Calculated properties

| Crystal | Symmetry | Method | Theoretical widest gap near the Fermi level [eV] | Theoretical gap between filled and empty levels [eV] |
|---|---|---|---|---|
| InBiO4 | #13 | hybrid DFT (HSE06) | 1.291 | 1.291 |